r2SCAN+D3(BJ) predicts that HfZr2PtSe8 (space group P1) has an electron band mass of 0.76 m_0.

mTASK predicts that NaAu3ZrTe4 (space group P-42m) (-3.6% biaxial strain in the (100) plane, other dimensions held) (remark: doubtful) has an electron band mass of 0.97 m_0.

r²SCAN gives CsKSeF6 (space group P312) an electron band mass of 2.47 m_0.

HLE17 predicts that AgZnGaS3 (space group Cm) (-1% biaxial strain in the (001) plane) has an electron band mass of 0.25 m_0.

TPSS gives BeHg3Te3S (space group R3m) an electron band mass of 0.06 m_0.

HSE predicts that MgCePd2P2 (space group P-3m1) (remark: doubtful) has an electron band mass of 0.45 m_0.

HSE predicts that MgCu2TiSe4 (space group I-4) (fixed MgCu2TiS4 cell) (remark: doubtful) has an electron band mass of 0.95 m_0.

As measured, SiO2 (amorphous) has an electron mass of 0.5 m_e (film, tunnelling effective mass, thermally grown thin oxide, Fowler-Nordheim tunnelling). r2SCAN+D3(BJ) predicts that SiO2 (silicon dioxide) (space group P21) ([100]–[010] shear strain: +4.5%) has an electron band mass of 0.54 m_0.

GGA-PBEsol predicts that ordered Hf0.75Ti0.25O2 (space group R-3m) (at a pressure of 16 GPa) has an electron band mass of 1.97 m_0.

LDA+SOC predicts that Na2Se (space group Pn-3m) has an electron band mass of 0.28 m_0.

LDA predicts that YAu3O6 (space group C2/m) has an electron band mass of 2.19 m_0.

rVV10 gives Pb2H2Cl4 (space group P21/c) an electron band mass of 0.64 m_0.